{"compound": "Co", "space_group": "Fm-3m", "system": "[011] step on the (100) surface, no reconstruction, monolayer-high, from the (3 -1 1) vicinal surface with 3.7 Å wide terraces", "method": "DFT-PBEsol", "drop in ledge energy per repeat length on geometry optimization [meV]": 43, "excess broken bonds over the flat terrace per repeat unit of the step edge (bond length ≤ 2.94 Å)": 1, "unit cell length along the step edge [angstrom]": 2.45, "step height [angstrom]": 1.73}